Al2 Ca3 N4 [P212121, No. 19]
functional: r2SCAN shifted to the HSE06 gap
direct optical absorption onset E_onset at 1 μm⁻¹: 3.59 eV
theoretical energy difference ΔE (absorption onset minus band gap): 0.24 eV
direct optical absorption onset E_onset at 10 μm⁻¹: 3.96 eV
direct optical absorption coefficient α at λ = 589 nm: 0.00 per μm
ideal PCE at 0.5 μm absorber thickness (direct transitions only): 1.0 %